DFT results

r²SCAN gives cubic MgPtCuAl [F-43m, cubic] an unscreened free-electron (Drude) plasma energy of 8.07 eV, a first (lowest) plasmon energy of 16.34 eV, a negative of the ratio of the real to the imaginary part of the permittivity at 633 nm of 1.8, an opaque-surface solar absorptance α_sol of 25 %, a visible light transmittance of a 10 nm film of 52 % and a mean imaginary part of the interband dielectric function from 800 to 2500 nm of 20.
r²SCAN predicts that monoclinic Pd8In2Sb [C2/m, monoclinic] has an unscreened free-electron (Drude) plasma energy of 5.58 eV, a smallest principal Drude plasma energy ħω_p of 5.39 eV, a negative of the ratio of the real to the imaginary part of the permittivity at 633 nm of 0.46, an opaque-surface solar absorptance α_sol of 35 %, a visible light transmittance of a 10 nm film of 34 % and a width of the photon-energy range with hyperbolic dispersion of 0.00 eV.